r2SCAN run on ZrNb3Mo3Al (R3) finished: calculated band gap = 0.00 eV
HSE06 run on SiC2N4 (Pn-3m) finished: calculated band gap = 5.59 eV
LDA run on SrGe2P2 (R-3m), -1.5% uniaxial strain along [0001] finished: calculated band gap = 0.00 eV
HSE06 run on Bi3As5Te6 (Pm), -2% biaxial strain in the (001) plane finished: calculated band gap = 0.00 eV
HSE06 run on ZnMn4Se2Te3 (I-4m2) finished: calculated band gap = 1.57 eV
PBEsol run on BaCa2CuSi2O8 (P-3m1) finished: calculated band gap = 0.00 eV
HSE06+D3 run on MnO3Cl (Cmc21), pressurized to 2 GPa finished: calculated band gap = 3.03 eV
PBEsol run on AuIn2AsS2 (I-4m2), in the AgIn2AsS2 lattice finished: calculated band gap = 0.00 eV
r2SCAN+D3(BJ) run on Sn3TiS4Se4 (P2/m) finished: calculated band gap = 0.16 eV
TM run on cadmium indium sulfide (R3m) finished: calculated band gap = 0.00 eV [experiment: CdIn2S4 (spinel, Fd-3m): band gap 2.3 eV]
PBEsol run on Sn2N2BrI (Pmm2) finished: calculated band gap = 0.60 eV
HSE06 run on CdZrO3 (Pnma) finished: calculated band gap = 4.23 eV